Simulation summary

r²SCAN+rVV10 gives Ga$_{4}$In$_{4}$Zn$_{5}$S$_{17}$ (I$\bar{4}$, tetragonal) a modulus of elasticity in shear of 26 GPa and an elastic modulus of 66 GPa.